Simulation summary

Crystal & Space group & System & Method & Remark & Result & observed \\
\hline
MgO & Fm-3m & (001) surface, 12.6 Å film & MACE-MPA-0 (machine-learned potential) & - & surface energy 0.70 J/m² & surface energy 1.2 J/m² ((001) face, extrapolated to 0 K) \\
B27 titanium monosilicide & - & (100) facet, d_slab = 12.9 Å & GGA-PBE & - & work function 2.94 eV & - \\
SnGe2Se3 & No. 156 & (11-20) facet, d_slab = 4.0 Å & GGA-PBEsol & - & ionization potential 4.84 eV & - \\
L11 NiCu & R-3m & (11-20) surface, 4.9 Å film & DFT-LDA & doubtful & density of states within about 0.2 eV of the Fermi level 1.358 states/eV per atom & - \\